compound; method; remark; length of the breaking Nb-F bond in the transition state [Å]; F···H distance in the TS geometry (bond making) [Å]; magnitude of the TS imaginary frequency with the slab atoms held fixed [cm⁻¹]; Bader charge on the adsorbate in the transition state (net) [e]; zero-point energy correction to the forward activation energy [eV]
reaction NbF2* + H* → NbF* + HF* on Si-terminated NbSi2(10-12); rev-vdW-DF2; "the saddle is only one stage's, and another may be higher; DFT didn't follow the whole path; the saddle is mainly another motion than the bond's breaking"; 2.51; 0.96; 50; 0.63; 0.05